We ran RPBE//r2SCAN+rVV10 on the reaction O-SiH(NMe2)2* + O3 → O-SiH(NMe2)(NMeCH2-OOOH)* (oxidant's insertion; following O-H* + SiH(NMe2)3 → O-SiH(NMe2)2* + HNMe2; the grafted Si is bonded to one O of the surface) on silanol-terminated SiO2(101) in the α-cristobalite structure, αOH = 4.9 OH/nm² (single silanols only) (1.63 nm² simulation cell) (remark: not checked against measurements; an electron probably moves on adsorption; the surface has already gained unpaired spins) and found that its E_ads before reaction (negative = bound) is -0.14 eV.
When the reaction B2H6(g) → BH3* + BH3(g) (dissociative adsorption) at the two atoms of one dimer (bare Ge and bare Ge) on Si0.75Ge0.25(001) 2×1 surface with spectator H adatoms away from the reaction site, its in-plane lattice fixed to that of Si (−1.0% strain) (2.36 nm² simulation cell) is calculated with HSE06-D3(BJ)//r2SCAN+rVV10 with a ωB97M-V cluster correction (remark: not checked against measurements; one random arrangement of the alloy), the E_ads before reaction (negative = bound) is -0.35 eV and the ΔE_rxn from the separated reactants to the separated products is 0.45 eV.
When the reaction SiHCl3(g) → SiHCl2* + Cl* (dissociative adsorption) at the two atoms of one dimer (bare Si and bare Si) on otherwise bromine-covered silicon (001)-(2×1) surface (2.36 nm² simulation cell) is calculated with rev-vdW-DF2//r2SCAN+rVV10 (remark: not checked against measurements), the E_ads before reaction (negative = bound) is -0.57 eV and the reaction energy from separated reactants to product is -1.78 eV.
We ran rev-vdW-DF2//r2SCAN+rVV10 on the etch step (*N)2HfF2 + H2O(g) → (*N)HfF2(OH) + *NH (H2O breaking the Hf-N back bond; once the site has reacted with 1 HF; Hf in place of the reacting Si atom; the site also has a dative bond to *NH; the site also has a dative bond to *NH2) on β-Si3N4(0001) slab capped with 6.0 NH2/nm² and 6.0 NH/nm² (lateral cell size: 1.50 nm²) (remark: not checked against measurements) and found that its adsorption energy E_ads before reaction (negative = exothermic) is -0.58 eV and its product energy relative to the separated reactants is -0.92 eV.
We ran ωB97M-V//r2SCAN+rVV10 with a CCSD(T) cluster correction on the reaction BH3(g) → BH2* + H* (dissociative adsorption) at the two atoms of one dimer (bare Ge and bare Ge) on otherwise hydrogen-covered silicon (001)-(2×1) surface (2.36 nm² simulation cell) (remark: not checked against measurements) and found that its E_ads before reaction (negative = bound) is -1.54 eV and its reaction energy from separated reactants to product is -1.69 eV.
When the ligand transfer F* + SiCl4 → Cl* + SiFCl3, which hands Cl to a top Ti atom (originally bonded to 4 O and 2 F) on anatase TiO2(101) fluorinated to 10.3 F per nm² (in-plane supercell area: 1.16 nm2) is calculated with RPBE//r2SCAN+rVV10 (remark: not checked against measurements), the E_ads before reaction (negative = bound) is 0.25 eV, the ΔE_rxn (separated reactants → separated products) is -0.15 eV, the E(adsorbed products) − E(separated reactants) is 0.15 eV and the E_des of the gaseous product is -0.29 eV.
When the reaction PH2C(CH3)3(g) → PHC(CH3)3* + H* (dissociative adsorption) at two bonded surface atoms (bare Ge and bare Ge) on H-covered Ge(110) surface, apart from the reacting sites (1.36 nm² simulation cell) is calculated with HSE06-D3(BJ)//r2SCAN+rVV10 (remark: not checked against measurements), the E_ads before reaction (negative = bound) is -1.57 eV and the reaction energy from separated reactants to product is -1.56 eV.
We ran HSE06-D3(BJ)//r2SCAN+rVV10 on the reaction C2H4(g) → C2H4* (addition to dangling bonds; one C atom bonds to each site) at an atom of a step's edge and the lower terrace's nearest (bare C and bare Si) on H-covered 4H-SiC(0001) with bilayer steps, apart from the reacting sites (2.62 nm² simulation cell) (remark: not checked against measurements) and found that its E_ads before reaction (negative = bound) is -0.31 eV and its reaction energy from separated reactants to product is -4.19 eV.
We ran rev-vdW-DF2//r2SCAN+rVV10 on the reaction O-H* + TiCl4 → O-TiCl3* + HCl (first ligand exchange) on m-HfO2(-111) surface with mixed hydroxylation, 2.3 bridging and 2.3 terminal OH per nm² (1.31 nm² simulation cell) (remark: not checked against measurements) and found that its E_ads before reaction (negative = bound) is -1.51 eV, its ΔE_rxn from the separated reactants to the separated products is -1.43 eV, its reaction energy excluding product desorption (separated reactants to adsorbed products) is -1.75 eV and its product desorption energy is 0.32 eV.
When the reaction O-SiMe3* + Al2Me6 → O-Al2Me5* + SiMe4 (inhibitor's displacement; following O-H* + SiMe3(NMe2) → O-SiMe3* + HNMe2; the grafted Si is bonded to one O of the surface) on α-phase Al2O3(0001) surface after hydroxylation, with an areal density of bridging OH of 15.3 nm⁻² (1.37 nm² simulation cell) is calculated with rev-vdW-DF2//r2SCAN+rVV10 (remark: not checked against measurements), the E_ads before reaction (negative = bound) is -0.67 eV and the reaction energy from separated reactants to separated products, best site found is -1.05 eV.
We ran RPBE//r2SCAN+rVV10 on the etch step HF(g) → F (on 1 Ga) + H (on 1 O) (HF splitting its H-F bond, starting over Ga and O) on fluorinated β-Ga2O3(010), with 2.9 terminal F and 8.7 bridging F per nm² (lateral cell size: 1.37 nm²) (remark: not checked against measurements; the surface is metastable, as it has a lower form) and found that its adsorption energy E_ads before reaction (negative = exothermic) is -0.71 eV, its product energy relative to the separated reactants is 0.07 eV and its energy of the same dissociation (from the separated reactants to its lowest product found, which may be bonded otherwise than in the equation) is -0.32 eV.